* NO adsorbed on Ru(10-11): rev-vdW-DF2 adsorption zero-point energy difference, adsorbed minus free state 0.05 eV, net adsorbate charge (Bader partitioning of the electron density) -0.97 e, ΔΦ (after minus before adsorption) at one adsorbate per 0.93 nm² 0.15 eV, highest-frequency harmonic mode of the adsorbate 754 1/cm